r2SCAN ΔSCF on r2SCAN+rVV10 geometries predicts that a surface Ti atom (bonded to 5 N, and to Cl of the adsorbate; 0.1 Å above the adsorbate-free surface's top heavy atom; one of 2 alike) beside the adsorbed product of the step MoO2Cl* → MoO2* + Cl* (earlier: MoO2Cl2 dissociates at its bond to Cl) on bare TiN(100) (coverage 0.86 per nm²) (remark: its lab check passed, but had no case like this; the product may have lower forms) has a core-level Ti 2p3/2 binding-energy shift (relative to the substrate's own line) of 0.63 eV, an initial-state part of the Ti 2p3/2 shift (relative to the substrate's own line) of 0.69 eV and a final-state (screening) part of the Ti 2p3/2 shift (relative to the substrate's own line) of -0.06 eV.
RPBE ΔSCF on r2SCAN+rVV10 geometries predicts that a Ti atom (in Cl3Ti; bonded to 3 Cl, and to 2 Si and 2 Ti of the surface) of reacted TiCl4 (split into Cl3Ti (on Si and Ti) and Cl (on Ti)) on bare (001) surface of C54-TiSi2 (at a coverage of 0.64/nm²) (remark: not checked against measurements; the thin slab distorts; the surface is metastable, as it has a lower form; other products may be lower; less sure for a transition metal in a compound) has a core-level Ti 2p3/2 binding-energy shift (relative to Ti bonded to 4 Cl in gaseous TiCl4, after adding the adsorbate-free surface's work function) of -6.54 eV.